{"compound": "Eu3O4Br", "space_group": "Cmcm, #63", "method": "DFT-r2SCAN", "occupation n_5d per Eu atom": 1.2, "VBM-referenced center of mass of the occupied Eu 5d partial DOS [eV]": -2.79, "occupation n_4f per Eu atom": 6.2, "VBM-referenced center of mass of the occupied Eu 4f partial DOS [eV]": -1.10, "occupation n_2p per O atom": 4.8, "VBM-referenced center of mass of the occupied O 2p partial DOS [eV]": -2.24}
{"compound": "NpMnTl2Te4", "space_group": "P2/m, #10", "method": "r²SCAN+rVV10", "occupation n_6s per Tl atom": 1.9, "DOS-weighted average of E − EF over occupied Tl 6s states [eV]": -5.14, "occupation n_6p per Tl atom": 1.1, "occupation n_3d per Mn atom": 5.4, "DOS-weighted average of E − EF over occupied Mn 3d states [eV]": -3.55, "occupation n_6d per Np atom": 2.3}
{"compound": "ThLa2S5", "space_group": "Pnma, #62", "method": "DFT-r2SCAN", "occupation n_5d per La atom": 1.7, "occupation n_4f per La atom": 0.2, "VBM-referenced center of mass of the occupied La 4f partial DOS [eV]": -1.54, "occupation n_6d per Th atom": 2.3, "occupation n_5f per Th atom": 0.7, "VBM-referenced center of mass of the occupied Th 5f partial DOS [eV]": -1.46}
{"compound": "Tm2CdS4", "space_group": "Fd-3m", "method": "DFT-r2SCAN", "occupation n_5d per Tm atom": 1.8, "occupation n_4d per Cd atom": 10, "VBM-referenced center of mass of the occupied Cd 4d partial DOS [eV]": -7.57, "occupation n_3p per S atom": 4.9, "VBM-referenced center of mass of the occupied S 3p partial DOS [eV]": -1.77}